Simulation summary

When a neutral Ir-on-La antisite in LaIrAl6 (P4/mmm) (32-atom cell, from the pure elements) is calculated with HSE06 hybrid DFT (remark: doubtful: it includes the strain energy of another functional's geometry), the defect formation energy is 4.62 eV.

When a sheet of bismuth rhodium bromide (BiRhBr6) (C2) (2 layers) is calculated with r²SCAN+D3(BJ), the EA is 4.91 eV.

When a sheet of AgBrCl (P21/m) (2 layers) is calculated with r²SCAN+D3(BJ), the average nearest-neighbor distance is 2.517 Å, the geometric thickness (center to center of the outermost atoms) is 8.932 Å and the mean layer spacing is 5.725 Å.

We ran HSE06 hybrid DFT on the (11-20) facet of scandium monoselenide (ScSe) (P-6m2) (9.0 Å film) and found that its electron work function is 3.14 eV.

We ran DFT (PBEsol) on a (001) film of Sr-Pd-Bi compound SrPd4Bi2 (about 11 Å thick (on the ordered crystal's own axes), with As for the outermost Bi) and found that its calculated electronic band gap is 0.00 eV.

We ran WC on the Cd_Sn⁰ defect (site 2 of 2) in lead cadmium tin selenide (PbCdSn2Se4) (P2/m) (32-atom cell) and found that its calculated E_LUMO − E_HOMO is 0.000 eV.

When the Te_I defect in SrAcO2I (I4mm) (1 in 5) is calculated with DFT-LDA, the total spin magnetic moment of the cell is 1 μB and the maximum spin magnetic moment on a single atom is 0.372 μB.

When a (100) film of platinum silicide (PtSi) (about 8 Å thick) is calculated with rev-vdW-DF2, the calculated electronic band gap is 0.00 eV.

We ran DFT-LDA on a neutral S-on-Sn antisite in PbSnS2 (R-3m) (32-atom cell) and found that its calculated largest eigenvalue gap in the neighborhood of the Fermi level is 0.236 eV and its calculated E_LUMO − E_HOMO is 0.000 eV. Experimentally, undoped PbSnS2 (Pnma) has an optical gap of 1.05 eV.

When CoPt7Ge4 (Pm) is calculated with r2SCAN meta-GGA (remark: doubtful: the cell and its end members may not have kept one structure), the E_mix (ref. Co2Ge and Pt2Ge, both Pnma) is 52.84 meV atom⁻¹.

When a neutral Ni-on-Bi antisite in Ni3In2Bi (P-6m2) (36-atom cell, from the pure elements) is calculated with r2SCAN meta-GGA, the defect formation energy is 0.72 eV.

We ran HSE06+D3(BJ) on W4Se7S (Cm) and found that its calculated electronic band gap is 1.45 eV.

When the Ca3STe2(10-10) surface (P63/mmc) (3.7 Å film) is calculated with r2SCAN meta-GGA, the calculated electronic band gap is 1.12 eV.

When FeRh5Ga4 (P4/mmm) is calculated with SevenNet-0 (machine-learned potential), the E_f is -0.60 eV per atom.

When the NiAs-type palladium monotelluride(11-20) surface (10.4 Å film) is calculated with r²SCAN+rVV10, the DOS within ~0.2 eV of EF is 0.563 states/eV per atom.

We ran SevenNet-l3i5 (machine-learned potential) on the (010) surface of Ga4AlP4Sb (Cm) (3.9 Å film) and found that its E_surf is 0.53 J m⁻².